r²SCAN+U gives the (100) surface of Pb2Ti3O8 in C2/m an ionization energy of 5.1 eV. In the lab, SiO2 (amorphous) shows an ionisation energy of 9.4 eV. r²SCAN gives the (100) surface of stishovite (SiO2) in P42/mnm an ionization energy of 8.9 eV. r²SCAN gives the (10-10) surface plane of SnCuTb3S7 in P63 (remark: 4f levels left out) an ionization energy of 5.8 eV. r²SCAN gives the (001) surface plane of Cs2RuO4 (cesium ruthenate) in Pnma an ionization energy of 3.3 eV. r²SCAN predicts that the (010) surface plane of Sn3Ti2O10 in Cmm2 has an ionization energy of 7.8 eV. Measurements on NaCl (Fm-3m) find an ionisation energy of 8.54 eV (photoelectric threshold). r²SCAN gives the (100) surface plane of halite (sodium chloride) an ionization energy of 7.0 eV. r²SCAN gives the (110) surface of In2GeS in I-42d an ionization energy of 5.0 eV. r²SCAN predicts that the (0001) surface of PbSb2O6-type CaSb2O6 in P-31m has an ionization energy of 5.7 eV.